First-principles data

compound; symmetry; method; atomic volume [Å³/atom]
Ag4 Au1; #139; DFT (PBEsol); 17
Nb1 O6 Ta1 V1; #8; SevenNet-l3i5 (machine-learned potential); 13